Compound  System  Functional  Hirshfeld partial charge on the Cu atom of the first reactant [e]  Reacting N-O bond distance in reactant 2 [Å]  Mayer bond order (MBO) of the reactive N–O bond in the second reactant  Partial atomic charge (Hirshfeld) on the reacting nitrogen of the second reactant [e]
gas-phase oxygen transfer Cu(hfac) + N2O → CuO(hfac) + N2  hfac: hexafluoroacetylacetonate  ωB97X-D3(BJ)  0.47  1.18  1.74  0.22